compound; symmetry; theory; atomic volume [Å³ per atom]
Al2LuO6Sc; I-42m; AM05; 9.5